DFT results

adsorbate-free Cu(111), Cl atom (bonded to As, and to Cu of the surface) of intact adsorbed AsCl3, coverage 1.14 per nm² / r²SCAN+rVV10 (remark: at best metastable, as a reacted form is lower) / chlorine–arsenic bond length 2.32 angstrom / Cl–Cu bond length to the surface 2.49 angstrom / perpendicular height above the outermost heavy atom of the adsorbate-free substrate 2.6 angstrom